Computed values

the learned potential PET-MAD, at its own relaxed structure and not DFT's predicts that AlGe (#166) has a mean atomic volume of the MLFF-optimized structure of 22.22 Å^3/atom, a MLIP formation energy (MLIP-relaxed structures) of 0.097 eV atom⁻¹ and a formation energy with respect to competing phases, with relaxations and energies from the same ML interatomic potential of 97 meV atom⁻¹. r2SCAN+DMFT at 600 K with U = 5 eV and a fixed double counting, paramagnetic predicts that K4Ti5(CN2)10 (#12) (u: 5.0, double counting: fixed, bands: r2scan, kelvin: 600) has a PM-state E_gap (DMFT) of 0.0 eV and a largest long-lived local moment of the paramagnet along a single axis from dynamical mean-field theory of 0.51 μ_B. r2SCAN+rVV10 predicts that AgCu2AsS4(100) (#82) has an ionization potential of 5.24 eV. r2SCAN predicts that TaNi4CuZn4 (#166) has a ρ of 10.00 g/cm³, a ΔE vs. competing phases of 30 meV atom⁻¹, a cohesive energy Ec of 3.85 eV atom⁻¹ and a DOS at the Fermi level of 0.57 per eV per atom. r2SCAN predicts that Ti3Mn3GeSi2 (#174) has a magnetic moment of 0.83 Bohr magnetons per atom. r2SCAN+rVV10 predicts that Bi2RuO5 (#14) (remark: the magnetic order is undecided) has a magnetic moment of 0.25 Bohr magnetons per atom. r2SCAN predicts that Y2TiO2N2(11-20) (#160) has a surface formation energy of 1.33 J m-2. r2SCAN+rVV10 gives NbPTe3Se (#1) a formation enthalpy of -0.37 eV atom⁻¹. r2SCAN gives Cu2CoTiS4 (#121) a magnetic moment of 0.00 Bohr magnetons per atom. r2SCAN+rVV10 predicts that CdGa6GeAs8 (#216) has a formation enthalpy of -0.31 eV atom⁻¹. PBEsol predicts that Hf2Ni9Sn (#123) has a K0 of 198 GPa. r2SCAN+rVV10 predicts that NiCoSnS4 (#91) (spin-restricted) has a ρ of 5.10 g/cm³, a cohesive energy Ec of 4.04 eV atom⁻¹ and a DOS at the Fermi level of 0.624 per eV per atom.